Computed values

HSE06@PBE run on 6H-SiC (space group P63mc), +1% uniaxial strain along [11-20], other dimensions held finished: calculated direct gap E_g,dir = 4.141 eV; vs measured: unstrained SiC (3C, F-43m): smallest direct gap = 6.0 eV (298 K)
PET-OMat-S (machine-learned potential) run on TaMo (space group Cmmm) finished: bulk elastic modulus = 220 GPa